1. titanium(IV) selenide, atomically thin sheet: DFT (LDA) calculated energy band gap 0.00 eV
2. SiSnO4 (Cmmm): DFT-HSE06 calculated energy band gap 3.64 eV